With r2SCAN0, we obtain for SiB2O5 [C2, #5] a calculated smallest valence-to-conduction band separation at the same k-point of 8.94 eV, a calculated density of 1.92 g/cc and a formation energy ΔEcp relative to the most competing phases of 35 meV/atom.

With HSE06, we obtain for Zn3PBr3 [Pm, #6] a calculated smallest valence-to-conduction band separation at the same k-point of 2.76 eV.

With HSE06, we obtain for Pb2Mg(BO3)2 [R-3m] a calculated smallest valence-to-conduction band separation at the same k-point of 3.77 eV.

With HSE06+D3, we obtain for LuBr2Cl [C2/m, #12] a calculated smallest valence-to-conduction band separation at the same k-point of 5.17 eV, a calculated density of 4.95 g/cc and a formation energy ΔEcp relative to the most competing phases of 5 meV/atom.

Calculations on AlHg3Cl4 [P-1, #2] with r2SCAN+D4 yield a calculated smallest valence-to-conduction band separation at the same k-point of 0.68 eV.

With r2SCAN+rVV10, we obtain for FeCrReO6 [P-421m] a calculated smallest valence-to-conduction band separation at the same k-point of 0.48 eV.

With r2SCAN0, we obtain for LiCsF2 [Ima2, #46] a calculated smallest valence-to-conduction band separation at the same k-point of 9.79 eV, a calculated density of 4.29 g/cc and a formation energy ΔEcp relative to the most competing phases of 64 meV/atom.

With HSE06, we obtain for Li2RbAs [Pmmn, #59] a calculated smallest valence-to-conduction band separation at the same k-point of 1.24 eV.

With HSE06, we obtain for platinum diiodide (PtI2) [I4_1/a, #88] a calculated smallest valence-to-conduction band separation at the same k-point of 2.13 eV.

Calculations on S3O4Br6 [C2, #5] with HSE06 yield a calculated smallest valence-to-conduction band separation at the same k-point of 3.40 eV.

With HSE06, we obtain for AgPS3 [C2/m, #12] a calculated smallest valence-to-conduction band separation at the same k-point of 2.64 eV.

Calculations on PbZn2SnO6 [R3] with HSE06 yield a calculated smallest valence-to-conduction band separation at the same k-point of 2.23 eV.